cyclo[C(CH3)(SiCl3)CHCHCHCH] adsorbed on Si-terminated HfSi(210) (axes b < c < a); rev-vdW-DF2; zero-point energy change on adsorption: -0.04 eV; net Bader charge on the adsorbate: -1.14 e; work function change on adsorption (one adsorbate per 2.14 nm²): 0.01 eV; highest harmonic wavenumber of the adsorbate: 3110 cm-1
reactant complex of the gas-phase ligand exchange Cu(acac)2 + AlI3 → Cu(acac)I + Al(acac)I2, doublet; acac: acetylacetonate; ωB97X-D3(BJ); Al-O distance (bond that the reaction forms): 1.83 Å; Al-O Mayer bond order (bond that the reaction forms): 0.65
the reaction Si2Cl6* → 2 SiCl3* on Si-terminated C54-TiSi2(111) precovered with 5.1 I per nm², 1.36 nm² cell; harmonic transition-state theory on optB88-vdW//rev-vdW-DF2 (remark: the same calculation in rev-vdW-DF2 missed its lab check on clean surfaces' barriers; the surface itself rearranges; the barrier may be too low, as DFT didn't follow the whole path; may be too fast, as any rise to the separated fragments isn't counted); log10 of the forward rate constant in s⁻¹ (200 °C): -9.7; log10 of the forward rate constant in s⁻¹ (300 °C): -5.8; log10 of the forward rate constant in s⁻¹ (400 °C): -3.0; log10 of the reaction probability per collision from the gas (300 °C, if the layer doesn't block it): -17.1
originally adsorbate-free (111) facet of bixbyite Y2O3 after an uptake of 6.2 HBr per nm², surface unit cell of 1.94 nm²; r2SCAN+rVV10 (remark: a rebuilt layer, which a real surface needn't reach; from a provisional projection); mean ICOHP of the intact back bonds to O before the modification (surface Y bonded to 1 Br of the added atoms): -3.66 eV; mean ICOHP of the intact back bonds to O after the modification (surface Y bonded to 1 Br of the added atoms): -3.29 eV
gas-phase ion-pair formation e⁻ + LaH(OEt)2 → LaH(OEt)⁺ + OEt⁻ + e⁻; CCSD(T)//ωB97X-D3(BJ) (remark: not checked against measurements); thermochemical threshold energy at 0 K: 8.27 eV
tantalum nitride Ta4N3 [I4/mmm, tetragonal], interstitial F (F_i), p(HF) = p(H2) = 1 bar, assuming no compound formation; r2SCAN+rVV10 on rescaled r2SCAN geometries (remark: not checked against measurements); log10 of the solubility in F atoms per host atom (100 °C): -41.3; log10 of the solubility in F atoms per host atom (400 °C): -24.9; log10 of the solubility in F atoms per host atom (800 °C): -17.2
HfO2 (amorphous, 6.7 surface OH per nm²), Cl atom (in AlCl2; bonded to Al; accepting 2 H bonds from O) of the adsorbed product of the step O-H* + AlCl3 → O-AlCl2* + HCl, areal coverage of 0.84 per square nanometer; r2SCAN+rVV10 (remark: one small patch, and a learned potential made the glass; the product may have lower forms); bond length Cl-Al: 2.18 Å; shortest hydrogen-bond length from H to its acceptor (accepted from O): 2.37 Å; height above the adsorbate-free surface's top heavy atom: 0.4 Å
beta-Si3N4 [P63/m], Al on Si's site next to Mg on Si's site, charge 0, spin 1/2, about C1 symmetry, nucleus: Si with 4 N at 1.72 to 1.74 Å, 1.73 Å from the atom with the most spin, mean of 2 alike; DD-PBE0 on HSE06 geometries (remark: the isotropic part lacks core polarization); isotropic ²⁹Si hyperfine coupling a: 27.4 MHz; axial ²⁹Si hyperfine coupling b (A∥ = a + 2b): 0.30 MHz